Computed values

Crystal, Space group, Method, ΔH_f [eV per atom]
CdZrN2, P3m1, DFT (r2SCAN), -0.92